Relaxed structures from a DFT study of Al on Hf's site next to a vacancy of O in HfO2 (P21/c)

They can include metastable forms and reference structures, such as a clean host or a free molecule. Learned potentials proposed many of the starting structures, and made any amorphous part.

A periodic cell (AlHf47O95, charge -1), relaxed in HSE06:
143
Lattice="-4.2489 10.3633 -5.2169 4.2489 10.3633 5.2169 11.0918 -5.1816 -5.2374" pbc="T T T"
Al 7.926 5.398 -8.823
O 6.294 6.379 -8.062
O 6.646 8.979 -7.733
O 8.49 0.886 -7.053
O 8.503 6.029 -7.088
O 3.385 6.075 -7.064
O 8.484 11.236 -7.037
Hf 5.138 4.939 -6.789
Hf 5.093 10.135 -6.76
Hf 7.335 7.51 -6.371
Hf 7.274 2.376 -6.331
Hf 2.199 7.543 -6.31
O 8.979 -1.669 -6.017
O 3.898 3.487 -6.016
O 9.004 3.461 -6.029
O 9.029 8.637 -6.045
O -1.202 8.653 -6.012
O 3.902 8.651 -6.019
O 10.716 -3.759 -5.529
O 5.733 1.254 -5.35
O 10.846 1.267 -5.351
O 10.854 6.44 -5.356
O 5.761 6.453 -5.379
O 5.752 11.634 -5.352
O 0.627 6.436 -5.337
O 0.617 11.615 -5.338
O 10.871 11.655 -5.349
O 6.232 3.938 -5.142
O 1.106 9.108 -5.103
O 6.224 9.117 -5.123
O 8.066 6.883 -4.456
O 8.034 1.724 -4.412
O 2.95 6.881 -4.429
O -2.268 11.988 -4.416
O 2.939 12.076 -4.431
O 8.068 12.104 -4.418
Hf 9.813 -2.44 -4.163
Hf 4.654 2.808 -4.155
Hf 4.667 7.99 -4.155
Hf 9.766 7.99 -4.156
Hf 9.753 2.799 -4.148
Hf -0.48 8.019 -4.12
Hf -0.542 13.12 -4.134
Hf 4.653 13.175 -4.147
Hf 9.822 13.241 -4.093
Hf 6.894 0.199 -3.7
Hf 11.976 0.214 -3.715
Hf 1.752 5.398 -3.697
Hf 6.878 5.404 -3.717
Hf 11.987 5.396 -3.712
Hf 1.761 10.58 -3.705
Hf 6.886 10.599 -3.726
Hf 11.995 10.59 -3.711
Hf 6.883 15.773 -3.7
O 8.598 -0.891 -3.415
O 3.457 4.281 -3.396
O 8.586 4.308 -3.419
O -1.676 9.491 -3.396
O 3.473 9.48 -3.414
O 8.592 9.493 -3.429
O 3.459 14.668 -3.413
O 8.59 14.679 -3.421
O 5.312 1.33 -2.735
O 10.426 1.322 -2.74
O 0.197 6.523 -2.725
O 5.306 6.507 -2.744
O 10.409 6.52 -2.746
O 0.193 11.687 -2.729
O 5.311 11.698 -2.746
O 10.455 11.731 -2.739
O 5.293 16.874 -2.732
O 5.784 -1.343 -2.502
O 0.657 3.841 -2.5
O 5.784 3.846 -2.511
O 10.898 3.844 -2.506
O 0.667 9.031 -2.496
O 5.787 9.026 -2.503
O 10.894 9.039 -2.512
O 0.656 14.206 -2.497
O 5.776 14.215 -2.506
O 2.516 0.879 -1.838
O 7.619 0.865 -1.808
O 2.502 6.05 -1.809
O 7.621 6.065 -1.833
O 12.707 6.06 -1.838
O 2.508 11.241 -1.821
O 7.622 11.243 -1.828
O 2.489 16.437 -1.816
Hf 4.22 -0.217 -1.533
Hf 4.204 4.941 -1.52
Hf -0.903 4.962 -1.514
Hf 9.338 4.968 -1.538
Hf -0.903 10.131 -1.524
Hf 4.221 10.143 -1.536
Hf 9.327 10.145 -1.537
Hf -0.889 15.337 -1.517
Hf 4.21 15.336 -1.531
Hf 1.294 2.338 -1.09
Hf 6.434 2.372 -1.094
Hf 11.591 2.389 -1.08
Hf 6.431 7.546 -1.097
Hf 1.322 7.554 -1.086
Hf 11.557 7.569 -1.099
Hf 1.321 12.736 -1.096
Hf 6.448 12.745 -1.105
Hf 1.334 17.937 -1.069
O 3.011 3.452 -0.774
O 8.145 3.475 -0.809
O 13.301 3.49 -0.802
O 3.037 8.649 -0.797
O 8.144 8.652 -0.812
O 3.033 13.835 -0.807
O 4.867 6.426 -0.126
O 9.982 6.443 -0.128
O 4.884 11.62 -0.145
O 5.325 3.902 0.112
O 10.466 3.933 0.102
O 0.24 3.951 0.116
O 0.237 9.1 0.119
O 5.344 9.096 0.122
O 10.451 9.107 0.103
O 0.237 14.301 0.114
O 5.349 14.288 0.104
O 0.258 19.661 0.295
O 2.07 6.891 0.8
O 7.179 6.883 0.783
O 12.296 6.901 0.778
O 2.071 12.078 0.789
O 7.197 12.069 0.775
O 2.083 17.262 0.798
Hf 3.773 7.999 1.102
Hf 8.894 7.98 1.074
Hf 3.788 13.17 1.076
Hf 5.984 5.384 1.512
Hf 6.014 10.58 1.507
O 2.591 4.291 1.823
O 2.609 9.494 1.817
O 7.718 9.471 1.806
O 2.605 14.664 1.807
O 4.462 11.683 2.437
O 4.433 6.515 2.488
O 4.912 9.036 2.768
Hf 3.36 10.19 3.742
